Computed values

- alpha-Al2O3 (R-3c), Mo on Al's site, charge 0, spin 3/2, about C3 symmetry, nucleus: Al with 6 O at 1.84 to 2.02 Å, 2.7 Å from the atom with the most spin: PBEsol on HSE06 geometries (remark: the isotropic part lacks core polarization) a_iso(²⁷Al) -1.00 MHz, axial part b of the aluminum-27 hyperfine interaction (A∥ = A_iso + 2b) 0.74 MHz
- aluminum nitride, B–N complex (B_Al–N_i), charge 0, spin 1/2, about Cs symmetry, nucleus: Al with 5 N at 1.86 to 2.28 Å, 2.28 Å from the atom with the most spin, mean of 2 alike: DD-PBE0 on HSE06 geometries (remark: the isotropic part lacks core polarization) a_iso(²⁷Al) 21.3 MHz, axial part b of the aluminum-27 hyperfine interaction (A∥ = A_iso + 2b) 2.89 MHz